PBEsol+DMFT at 600 K with a fixed double counting, paramagnetic gives trigonal V₉In₂Bi (P-3c1) (double counting: fixed, bands: pbesol, kelvin: 600) an E_g (DMFT, paramagnetic) of 0.0 eV, a DMFT mass renormalization of 1.58, a γ_DMFT per f.u. of 81.2 mJ/(mol K²), a maximum persistent local magnetic moment along one axis in the paramagnetic state (DMFT) of 0.62 μ_B and a largest equal-time local moment along one axis in DMFT of 2.07 μ_B. G0W0@r2SCAN gives orthorhombic Na₂Se₂O₇ (Fdd2) a minimum direct gap from r²SCAN-based G₀W₀ of 7.25 eV and a difference between the direct and fundamental band gaps (G0W0 from r2SCAN) of 0.08 eV.